Simulation summary

crystal, space group, system, functional, result
WTiGe₂Sb₂, P4mm, -, r²SCAN, calculated density 9.36 g cm⁻³; E_coh 4.37 eV per atom; D(EF) 0.255 per eV per atom
ScGa₃Al₂ intermetallic, P3̄m1, "(0001) slab, slab: large", RPBE, E_ads(H) from RPBE 0.28 eV; adsorption energy of CO calculated with the RPBE functional -0.73 eV